compound, space group, system, method, E_form [eV]
ZnIn2GeO6, No. 12, "neutral germanium antisite on the indium site, 40-atom cell, μ_i = μ_i(pure element)", DFT (PBEsol), 1.12